DFT-HSE06 predicts that a Fe_Si center in β-Si₃N₄ (P6₃/m, no. 176) (charge -1, spin 5/2, about Cs symmetry, nucleus: Si with 4 N at 1.68 to 1.75 Å, 3.05 Å from the atom with the most spin, mean of 2 alike) has a Voronoi spin population of the atom of 0.014 electrons, a N_s↑ − N_s↓ in the atom's PAW sphere of 0.002 electrons, an atomic p spin population ρ_p (PAW sphere) of 0.004 electrons and an integrated d spin density inside the atomic PAW sphere of 0.005 electrons.
DD-PBE0 on HSE06 geometries gives an Oᵢ center in 4H-SiC (4H polytype, charge -1, spin 1/2, about Cs symmetry, nucleus: C with 4 Si at 1.82 to 1.88 Å, 1.88 Å from the atom with the most spin) (remark: this charge is never the stable one; probably depends on the cell's size) a Voronoi spin population of the atom of 0.030 electrons.
r²SCAN on HSE06 geometries gives interstitial C next to interstitial C in diamond cubic Si (Fd-3m) (charge -1, spin 1/2, about Cs symmetry, nucleus: C with 3 Si at 1.79 to 1.86 Å, part of the defect and with the most spin) a Voronoi spin population of the atom of 0.575 electrons.
r²SCAN on HSE06 geometries gives the C_O–Fᵢ pair in α-quartz SiO₂ (charge 0, spin 1/2, about C1 symmetry, nucleus: C with 1 F at 1.36 Å and 2 Si at 1.82 Å, part of the defect and with the most spin) a Voronoi spin population of the atom of 0.763 electrons.
DD-PBE0 on HSE06 geometries gives a V_O center in tetragonal rutile SnO₂ (charge +1, spin 1/2, about C2v symmetry, nucleus: Sn with 6 O at 2.05 to 2.12 Å, 3.71 Å from the atom with the most spin) a Voronoi spin population of the atom of 0.013 electrons.
r²SCAN on HSE06 geometries gives the Fᵢ–Hᵢ pair in bixbyite In₂O₃ (Ia3̄, no. 206) (charge +1, spin 1/2, about C1 symmetry, nucleus: F with 3 In at 2.14 to 2.40 Å and 1 O at 2.43 Å, part of the defect, 4.72 Å from the atom with the most spin) (remark: the defect's images may have set the spin's place) a Voronoi spin population of the atom of 0.023 electrons.
DFT-HSE06 predicts that the Al_Si–V_N pair in Si₂N₂O (Cmc2₁, no. 36) (charge +1, spin 1/2, about C1 symmetry, nucleus: Si with 1 O at 1.59 Å and 2 N at 1.69 Å, 3.12 Å from the atom with the most spin) (remark: this charge is never the stable one; not fully relaxed) has a Voronoi spin population of the atom of 0.275 electrons, a N_s↑ − N_s↓ in the atom's PAW sphere of 0.017 electrons, an atomic p spin population ρ_p (PAW sphere) of 0.051 electrons and an integrated d spin density inside the atomic PAW sphere of 0.016 electrons.
DFT-HSE06 gives O on As's site next to a vacancy of Ga in zinc-blende GaAs (F-43m) (charge -1, spin 1/2, about Cs symmetry, nucleus: Ga with 4 As at 2.46 to 2.50 Å, 2.47 Å from the atom with the most spin, mean of 2 alike) a Voronoi spin population of the atom of 0.037 electrons, a N_s↑ − N_s↓ in the atom's PAW sphere of 0.003 electrons, an atomic p spin population ρ_p (PAW sphere) of 0.024 electrons and an integrated d spin density inside the atomic PAW sphere of 0.006 electrons.
DFT-HSE06 predicts that a Cuᵢ center in monoclinic HfO₂ (P2₁/c, no. 14) (charge 0, spin 1/2, about C1 symmetry, nucleus: Hf with 7 O at 2.04 to 2.29 Å, 4.29 Å from the atom with the most spin) (remark: this charge is never the stable one) has a Voronoi spin population of the atom of 0.018 electrons, a N_s↑ − N_s↓ in the atom's PAW sphere of 0.001 electrons, an atomic p spin population ρ_p (PAW sphere) of 0.001 electrons and an integrated d spin density inside the atomic PAW sphere of 0.018 electrons.
r²SCAN on HSE06 geometries gives a Cᵢ center in zincblende Si₀.₅Ge₀.₅ (an ordered alloy, charge +1, spin 1/2, about C2v symmetry, nucleus: Ge with 4 Si at 2.38 to 2.40 Å, 3.33 Å from the atom with the most spin, mean of 4 alike) (remark: sensitive to the k-mesh) a Voronoi spin population of the atom of 0.037 electrons.
r²SCAN on HSE06 geometries predicts that a Ti_Zr center in m-ZrO₂ (charge +2, spin 1, about C1 symmetry, nucleus: Zr with 7 O at 2.02 to 2.33 Å, 2.33 Å from the atom with the most spin) (remark: a lower, rearranged state exists) has a Voronoi spin population of the atom of -0.021 electrons.
DFT-HSE06 gives a V_Hf center in zircon-type HfSiO₄ (charge +1, spin 1/2, about C1 symmetry, nucleus: Si with 4 O at 1.62 to 1.63 Å, 3.43 Å from the atom with the most spin) (remark: the state is in doubt) a Voronoi spin population of the atom of -0.001 electrons.
DD-PBE0 on HSE06 geometries gives a Fᵢ center in wurtzite GaN (charge 0, spin 1/2, about Cs symmetry, nucleus: Ga with 4 N at 1.93 to 1.95 Å, 4.1 Å from the atom with the most spin, mean of 2 alike) (remark: this charge is never the stable one) a Voronoi spin population of the atom of 0.003 electrons.
DFT-HSE06 gives a Cu_Ti center in rutile TiO₂ (charge -1, spin 1, about D2h symmetry, nucleus: Ti with 6 O at 1.92 to 2.00 Å, 3.54 Å from the atom with the most spin, mean of 4 alike) a Voronoi spin population of the atom of 0.006 electrons, an atomic p spin population ρ_p (PAW sphere) of 0.001 electrons and an integrated d spin density inside the atomic PAW sphere of 0.005 electrons.
DFT-HSE06 predicts that a V_O center in ordered Hf₀.₅Zr₀.₅O₂ (Pc, no. 7) (polar orthorhombic phase, Hf and Zr in alternate (001) planes, charge -1, spin 1/2, on the O site with 2 Hf and 2 Zr at a mean 2.19 Å, about C1 symmetry, nucleus: Zr with 6 O at 2.10 to 2.42 Å, with the most spin) has a Voronoi spin population of the atom of 0.296 electrons, a N_s↑ − N_s↓ in the atom's PAW sphere of 0.021 electrons, an integrated d spin density inside the atomic PAW sphere of 0.188 electrons and a N_f↑ − N_f↓ in the atom's PAW sphere of 0.001 electrons.
DD-PBE0 on HSE06 geometries predicts that the Sn_Ga–Fᵢ pair in InGaZnO₄ (P2/m, no. 10) (Ga and Zn ordered in rows, charge +1, spin 1/2, about Cs symmetry, nucleus: Ga with 5 O at 1.90 to 2.01 Å, 2.01 Å from the atom with the most spin) has a Voronoi spin population of the atom of -0.012 electrons.